Crystal, Space group, Functional, Incompressibility [GPa]
N1 Rh1 Ru1 Y4 Zr1, C2, r²SCAN, 96